First-principles data

Calculations on Al2 Ga1 Hf3 Ni1 Pt2 in Amm2 with r2SCAN yield a Vzz(Pt) of 31.2 ×10²¹ V/m² and a Pt-site field-gradient asymmetry parameter of 0.28.
Calculations on Hg2 O6 Pb1 Te1 in R-3 with r2SCAN yield a Vzz(Pb) of 1.72 ×10²¹ V/m², a Vzz(Hg) of 46.8 ×10²¹ V/m², a Hg-site field-gradient asymmetry parameter of 0.00, a magnitude of the Hg quadrupole coupling constant of 438 MHz and a highest nuclear quadrupole resonance frequency of mercury of 219 MHz.
Calculations on Au2 Se2 Y7 in Imm2 with r2SCAN yield a Vzz(Au) of 18.3 ×10²¹ V/m², an Au-site field-gradient asymmetry parameter of 0.67, a magnitude of the Au quadrupole coupling constant of 242 MHz and a highest nuclear quadrupole resonance frequency of gold of 130 MHz.
Calculations on SrPtSnSi2 in I4mm with r2SCAN yield a Vzz(Pt) of 2.53 ×10²¹ V/m² and a Pt-site field-gradient asymmetry parameter of 0.00.
Calculations on Ag4 Au1 Sc5 in P4/mmm with r2SCAN yield a Vzz(Au) of -6.32 ×10²¹ V/m², an Au-site field-gradient asymmetry parameter of 0.00, a magnitude of the Au quadrupole coupling constant of 83.6 MHz and a highest nuclear quadrupole resonance frequency of gold of 41.8 MHz.
Calculations on Ir2 Sn1 Y2 in C2/c with r2SCAN yield a Vzz(Ir) of -21.1 ×10²¹ V/m², an Ir-site field-gradient asymmetry parameter of 0.92, a magnitude of the Ir quadrupole coupling constant of 416 MHz and a highest nuclear quadrupole resonance frequency of iridium of 236 MHz.
With r2SCAN, we obtain for Au2 Ge2 Sr1 in I4/mmm a Vzz(Au) of -3.35 ×10²¹ V/m² and an Au-site field-gradient asymmetry parameter of 0.00.
With r2SCAN, we obtain for WCrCoIr in Pmmm a Vzz(W) of 4.89 ×10²¹ V/m², a W-site field-gradient asymmetry parameter of 0.27 and a Cr-site field-gradient asymmetry parameter of 0.27.
With r2SCAN, we obtain for Ir2 Mg2 P1 in P4/mbm a Vzz(Ir) of -13.5 ×10²¹ V/m² and an Ir-site field-gradient asymmetry parameter of 0.55.
With r²SCAN+rVV10, we obtain for Bi1 P4 Y6 in Cmcm a Vzz(Bi) of -27.8 ×10²¹ V/m², a Bi-site field-gradient asymmetry parameter of 0.54, a magnitude of the Bi quadrupole coupling constant of 284 MHz and a highest nuclear quadrupole resonance frequency of bismuth of 46.1 MHz.
With r2SCAN, we obtain for Au2 Ga2 In1 in P6_3/mmc a Vzz(Au) of -13.7 ×10²¹ V/m², an Au-site field-gradient asymmetry parameter of 0.00, a magnitude of the Au quadrupole coupling constant of 181 MHz and a highest nuclear quadrupole resonance frequency of gold of 90.4 MHz.
With r²SCAN+rVV10, we obtain for Hg2 S2 Se1 Tl6 in C2/m a Vzz(Hg) of 4.74 ×10²¹ V/m², a Hg-site field-gradient asymmetry parameter of 0.55, a magnitude of the Hg quadrupole coupling constant of 44.3 MHz and a highest nuclear quadrupole resonance frequency of mercury of 23.3 MHz.
With r2SCAN, we obtain for Al7 Au2 La3 in R-3m a Vzz(Au) of -15.6 ×10²¹ V/m², an Au-site field-gradient asymmetry parameter of 0.00, a magnitude of the Au quadrupole coupling constant of 206 MHz and a highest nuclear quadrupole resonance frequency of gold of 103 MHz.
Calculations on Cu5AuGe2 in I4/mmm with r2SCAN yield a Vzz(Au) of -11.2 ×10²¹ V/m², an Au-site field-gradient asymmetry parameter of 0.00, a magnitude of the Au quadrupole coupling constant of 148 MHz and a highest nuclear quadrupole resonance frequency of gold of 73.8 MHz.
With r²SCAN+rVV10, we obtain for Au1 Pd1 Pt1 Te4 in Imma a Vzz(Pt) of -9.42 ×10²¹ V/m² and a Pt-site field-gradient asymmetry parameter of 0.22.
Calculations on CaZrTaIr2 in I-4m2 with r2SCAN yield a Vzz(Ir) of -24.4 ×10²¹ V/m², an Ir-site field-gradient asymmetry parameter of 0.42, a magnitude of the Ir quadrupole coupling constant of 482 MHz and a highest nuclear quadrupole resonance frequency of iridium of 248 MHz.